First-principles data

| Formula | Space group | Method | Volume [Å^3/atom] |
|---|---|---|---|
| tetragonal NdMnSbO | P4/nmm | DFT (r2SCAN) | 20.9 |